Formula & Symmetry & Case & Theory & Remark & Result \\
\hline
monolayer MoS2, with one top S in 16 missing & - & etch step HCl(g) → Cl (on 1 Mo) + H (on 2 Mo) (HCl splitting its H-Cl bond, starting over Mo and S), in-plane supercell area: 1.40 nm2 & r2SCAN+rVV10 & - & Bader charge of the reacting Mo at the TS 1.25 e; Bader charge of the reacting S at the TS -0.66 e; Bader charge of the reacting Cl at the TS -0.46 e; Bader charge of the reacting H at the TS -0.09 e \\
monoclinic Ga2O3 & - & O-site vacancy, O site type: 3 × Ga at mean 1.87 Å, spin polarization 1 μB at q = +1 and 0 μB at q = 0, metastable minimum used for q = +1 & r2SCAN meta-GGA & one charge is never the lowest (negative U); such values missed their lab check & ΔE_rel at q = +1, initial geometry q = 0 1.08 eV; dimensionless Huang–Rhys coupling constant S for the defect relaxing in charge state +1 from its charge 0 geometry 37; ħω_eff, charge state q = +1, along the +1/0 configuration coordinate 24 meV; ΔE_rel at q = 0, initial geometry q = +1 1.27 eV; dimensionless Huang–Rhys coupling constant S for the defect relaxing in charge state 0 from its charge +1 geometry 36; ħω_eff, charge state q = 0, along the +1/0 configuration coordinate 30 meV \\
Cl-for-O substitution in a freestanding monolayer of SnO & - & - & dielectric-dependent range-separated hybrid r2SCAN & - & stable charge state at midgap Fermi level 1 e; highest accessible stable charge state q 1 e; most negative thermodynamically stable charge -1 e \\
*CH3C(C)CH2 → *CH3C(C)CH + *H on RuAl(100) (Al-terminated) & - & - & rev-vdW-DF2 & - & r(C···H) of the scissile bond in the transition structure 1.56 Å; magnitude of the TS imaginary frequency with the slab atoms held fixed 1205 cm^-1; net Bader charge of the adsorbate at the transition state -2.46 e; ZPE correction to the forward barrier -0.17 eV \\
fault with a rigid-body translation of about [0.7 -0.7 0.5] originating from a 1/2[1 -1 1] antiphase domain boundary on (1 1 0) in CsCl-structure NiAl & - & - & r2SCAN + Landauer transport & this method missed its lab check on pure metals' clean boundaries; it slid to another displacement vector as it relaxed & ASR (area-specific resistance) 0.368 fΩ m²; average electron reflection coefficient 27.4 %; conductance per area from the Landauer formula 0.7463 ×10¹⁵ S/m² \\
TiHCl2⁻ formation by gas-phase elimination of atomic Cl from TiHCl3⁻ & - & - & ωB97M-V//ωB97X-D3(BJ) & not checked against measurements; unsure, as CCSD(T) disagrees & dissociation energy at 0 K 4.80 eV \\
β-Si3N4 & - & Fe substituting for Si, charge +1, spin 5/2, about Cs symmetry, nucleus: Si with 4 N at 1.72 to 1.76 Å, 3.17 Å from the atom with the most spin & HSE06 hybrid DFT & a state with opposed spins is lower; not HSE06's ground state & site spin magnetisation (Voronoi-cell integration) 0.006 electrons; s-projected spin magnetization within the atom's PAW sphere -0.002 electrons; net p-electron spin within the atom's projector augmented-wave sphere -0.005 electrons; integrated d spin density inside the atomic PAW sphere 0.007 electrons \\
Gd-doped wurtzite GaN with Gd on 16.7% of cation sites & - & (0001) film, 0% biaxial strain, one Ga40Gd8N48 SQS, single-domain & r2SCAN meta-GGA & the same calculation in r2SCAN+rVV10 missed its lab check & out-of-plane d33,f of a substrate-clamped film 3.97 pm/V \\
AuBe5-type ZrCu5 & - & r2SCAN lattice parameters and atomic positions & r2SCAN meta-GGA & - & ⟨vF⟩ 3.93 ×10⁵ m/s \\
bixbyite In2O3 & Ia-3 & W substituting for In, charge +3, on the In site with 6 O at 2.13 to 2.23 Å, atom: In with 6 O at 2.13 to 2.40 Å, 3.4 Å from the defect & PBEsol ΔSCF on r2SCAN geometries & such values missed their lab check, which had only other elements & In 3d core-level shift relative to the same site in the perfect crystal 1.16 eV; In 3d core-level shift with respect to the site-averaged pristine bulk value 1.13 eV \\
slab model of the monoclinic Hf0.5Zr0.5O2 (111) surface (P21/c, free-standing, 5 cation layers) & - & alternating Hf and Zr planes, 1 H2O adsorbed per 49 Å² cell on each surface & r2SCAN+rVV10 & not checked against measurements; sensitive to the arrangement of H; the k-mesh can miss a band edge & ionization potential (IP) at the face with the higher vacuum level 7.04 eV; depth of the valence band maximum below the lower of the two surface vacuum levels 7.01 eV; EA (higher-vacuum-level surface) 2.67 eV; electron affinity (EA) on the lower-vacuum-level side 2.65 eV; calculated band gap (counting any surface states) 4.37 eV \\
HfSiO4 with an amorphous structure & - & one H2 molecule, energetically preferred site in one glass model, centered 2.63 Å from the nearest atom of the unperturbed network, closest approach H–O at 2.26 Å & rev-vdW-DF2 on r2SCAN+rVV10 geometries & not checked against measurements; a learned potential made the glass & gas insertion energy E_ins (w.r.t. the free gas, negative for binding) -0.11 eV \\
SiHOH(ads) → SiOH(ads) + H(ads) on Si-terminated tetragonal MoSi2(112) & - & - & rev-vdW-DF2 & not checked against measurements; the surface itself rearranges & reaction energy E_rxn, non-interacting separate adsorbates -0.15 eV \\
gas-phase reaction Mo(O)HBr3 → MoOBr2 + HBr & - & - & r2SCAN-D4//ωB97M-V & not checked against measurements; the program warned about an electronic state; the products need a change of spin & one-step activation enthalpy at 298 K 101.5 kJ mol⁻¹ \\
Ta(NtBu)(NEt2)3 adsorbed on bare monoclinic HfO2(-111) & - & coverage 0.57 per nm², intact & r2SCAN+rVV10 & not checked against measurements & ΔE_ads (negative means binding) -2.84 eV \\
splitting of Al(C2H5)Cl2* into AlCl2* + C2H5* on the mixed aluminum/scandium-terminated Al3Sc(111) surface & - & - & harmonic transition-state theory on r2SCAN+rVV10//rev-vdW-DF2 & the same calculation in rev-vdW-DF2 missed its lab check on barriers & log10 of the forward rate coefficient in s⁻¹ at 200 °C 3.9; log10 of the forward rate coefficient in s⁻¹ at 300 °C 5.3; log10 of the forward rate coefficient in s⁻¹ at 400 °C 6.3; common logarithm of the rate constant of the back reaction in s⁻¹ per site, at 300 °C and unit coverages 6.6; log10 of the reactive sticking probability at 300 °C 0.0 \\
cyclo[CCCH2CH2CCH(O)CH2CH2](ads) on Ir(211) & - & - & rev-vdW-DF2 & - & net QTAIM charge on the adsorbate -0.84 e; ΔΦ_ads at an area of 1.09 nm² per adsorbate -0.81 eV; maximum harmonic vibrational wavenumber of the adsorbate 2962 cm^-1 \\
monoclinic (P21/c) ZrO2 with Ba on 6.25% of the cation sites and compensating vacancies on 3.12% of the O sites & - & clamped to the polar phase's (001) plane at -2% biaxial strain, in its own lowest orientation, one quasi-random Zr30Ba2O62 cell & DFT (PBEsol) & not checked against measurements & average clamped static dielectric constant 20.3; static ε^S33 in the film frame, long axis along the normal and twofold axis in the plane 17.7; ε∞ (mean) 5.31; ε_min^S (static, smallest principal value) 17.2; intermediate principal component of the static permittivity tensor (clamped) 21.5; ε_max^S (static, largest principal value) 22.0 \\
Ag-doped Σ5 (210)[001] symmetric tilt grain boundary in fcc Rh & - & solute concentration per unit boundary area: 1.24 nm⁻² & RPBE & the same calculation in r2SCAN missed its lab check & segregation energy at the most stable site, relative to the most stable site in bulk Rh (negative = bound) -0.78 eV \\
H_i in a-Ga-Zn-O (Ga:Zn = 1:2) & - & averaged over sites & HSE06 (relaxed in HSE06) & a learned potential made the glass; not checked against measurements; the RPA puts such levels lower in energy; some of its traps are shallow in r2SCAN, and may ionise in a larger cell & transition level (1-/1+) below Ec -0.33 eV; +1/-1 defect level depth below the conduction band edge (positive = below EC), after any hop to a lower-energy site in each charge state -0.32 eV \\
(001) face of bare monoclinic WO3 & - & ordered monolayer of the thiol C2H6S (R-SH → RS* + H*, R = ethyl, H* on a surface anion) & rev-vdW-DF2 & not checked against measurements; a small difference, which magnifies errors; at one density or more, protons moved, so the layer isn't quite the equation's product & reaction energy ΔEr per molecule inserted into the monolayer (from 1.84 to 3.69 molecules/nm², negative if downhill) -1.1 eV \\
amorphous In-Ga-Zn-O (In:Ga:Zn = 1:1:2) & - & Zn atom (bonded to 4 O; 3.78 Å from the defect) at an O vacancy holding two H (charge +2; as one H on metal and a hydroxyl; the missing O was bonded to 1 In and 3 Zn; nearest metals Zn at 2.0 Å, Zn at 2.0 Å, In at 2.1 Å, Zn at 2.4 Å and Zn at 3.6 Å) & HSE06 on r2SCAN geometries & such values missed their lab check; a learned potential made the glass & ⁶⁷Zn quadrupole coupling C_Q (eQV_zz/h) -12.8 MHz \\
free pair of neutral neon atoms & - & state: lowest found, energy reference: free atoms & scalar-relativistic MP2 & the same calculation in r2SCAN missed its lab check on noble gases' repulsion below 80 eV & interaction potential at an internuclear distance of 0.8 Å 66.73 eV; interaction potential at an internuclear distance of 0.9 Å 51.08 eV; interaction potential at an internuclear distance of 1 Å 36.40 eV; interaction potential at an internuclear distance of 1.1 Å 23.83 eV; interaction potential at an internuclear distance of 1.2 Å 15.11 eV; interaction potential at an internuclear distance of 1.3 Å 9.526 eV \\
atomic Cl overlayer on Si-terminated IrSi(011), with axes b < a < c & - & periodic surface cell of 1.57 square nanometres & optB88-vdW//rev-vdW-DF2 & not checked against measurements; the surface itself rearranges; may be far too high, as forms that rebuild the surface were set aside & E_form per adsorbate (mean, 12.7 nm⁻², Cl2(g) reference) -1.26 eV; E_form per adsorbate (mean, 13.3 nm⁻², Cl2(g) reference) -1.16 eV \\